Computed values

AgFeSc$_4$ in #15
functional: r²SCAN
atomic volume: 21 Å3/atom

SrGa2P2 in P2/m
functional: r²SCAN
Ga 4s orbital occupancy per atom: 1.1
barycentre of the filled part of the Ga 4s band referenced to the valence band edge E$_v$: -7.15 eV
Ga 4p orbital occupancy per atom: 1.9
P 3p orbital occupancy per atom: 4.1
barycentre of the filled part of the P 3p band referenced to the valence band edge E$_v$: -3.20 eV

Ca3IrGa2 in Pnma
functional: r²SCAN
density of states at the Fermi energy: 0.62 per eV per atom

Ga$_2$Zn$_2$O$_5$ in #160
functional: r²SCAN
Zn 3d orbital occupancy per atom: 9.9
barycentre of the filled part of the Zn 3d band referenced to the valence band edge E$_v$: -4.25 eV
Ga 4s orbital occupancy per atom: 0.5
barycentre of the filled part of the Ga 4s band referenced to the valence band edge E$_v$: -6.23 eV
Ga 4p orbital occupancy per atom: 0.7
barycentre of the filled part of the Ga 4p band referenced to the valence band edge E$_v$: -4.22 eV